First-principles data

lanthanum aluminate (Imma) (temperature: 300, grain: 20) was studied in Boltzmann equation in r2SCAN, where its mean κ_lat at room temperature obtained by solving the phonon Boltzmann equation with r2SCAN force constants equals 10.64 W m-1 K-1, its worst-direction phonon thermal conductivity kph at room temperature (Boltzmann transport, r2SCAN) equals 9.60 W m-1 K-1, its max/min LTC anisotropy at room temperature (DFT-r2SCAN + BTE) equals 1.17, its mean relative phonon linewidth at room temperature (BTE, r2SCAN) equals 2.1 %, its relative coherence contribution to the lattice thermal conductivity at room temperature (BTE, r2SCAN) equals 7 % and its lattice thermal conductivity κL at room temperature with 20 nm grains (r2SCAN) equals 7.0 W m-1 K-1. In the lab, LaAlO3 (R-3c) shows a thermal conductivity of 0.32 W/(cm K) (single crystal, substrate at superconducting YBCO bolometer operating temperature).

Mg₂PdIn (P4/mmm) was studied in r2SCAN+rVV10, where its net spin moment equals 0.0 Bohr magnetons per atom.

Within DFT (PBEsol), niobium gallium carbide MAX phase is found to have a ρel-ph (T = 300 K, lowest-resistivity direction) of 16.83 uOhm cm, a ratio of the largest to the smallest principal resistivity of 2.47, a resistivity due to phonon scattering at 77 K, calculated with Ziman's formula of 2.50 uOhm cm, a phonon-limited (1/ρ)(dρ/dT) at room temperature of 0.40 % per K, a τ_Drude(300 K) of 11.4 fs and a PBEsol plasma energy of 4.52 eV.

Within r2SCAN meta-GGA, TiWTc₂ (F-43m) is found to have a ΔHf of -0.2 eV atom⁻¹.

PbBeSiO4 (Cc) was studied in HSE06 hybrid DFT, where its calculated direct band gap equals 5.40 eV.

chalcopyrite lithium indium telluride was studied in r2SCAN+rVV10, where its mean atomic volume equals 33 Å^3/atom.

Within r2SCAN meta-GGA, Li₈BaPd (Fm-3m) is found to have a ρ_calc of 1.95 g/cc, a ΔE vs. competing phases of 58 meV atom⁻¹, an energy of cohesion of 1.94 eV atom⁻¹ and a DOS at the Fermi level of 0.46 per eV per atom.

Within r2SCAN meta-GGA, Nb5Pt3 (C2) is found to have an rms electron velocity at the Fermi level of 1.55 10⁵ m/s.

GaSbO4 (P21212) was studied in a calculation of effective masses (r2SCAN on HSE06's structure, without spin-orbit coupling), where its smallest principal effective mass of holes equals 5.15 m_0, its hole effective mass in the heaviest direction equals 11.73 m_0, its separation ΔE between the top valence band and the next lower band at the hole band edge equals 0.10 eV, its minimum energy separation to the next conduction band for states near the CBM equals 4.24 eV and its minimum splitting between the top two valence bands near the VBM equals 0.00 eV.

LiGa2 (I4/mmm) was studied in r2SCAN meta-GGA, where its mean atomic volume equals 18 Å^3/atom.

Within r2SCAN meta-GGA, brannerite cadmium metavanadate is found to have an electron effective mass for density of states calculations of 6.71 m_0, a m*e along the lightest axis of 1.49 m_0, a m*e along the heaviest axis of 7.50 m_0, an energy separation to the next conduction band at the CBM of 0.35 eV, a hole density-of-states effective mass of 2.50 m_0 and a smallest principal effective mass of holes of 0.90 m_0.

Ba₄Pd₃ZnP₄ (R3) was studied in r2SCAN meta-GGA, where its ρ_calc equals 6.04 g/cc, its energy of cohesion equals 3.99 eV atom⁻¹ and its DOS at the Fermi level equals 0.712 per eV per atom.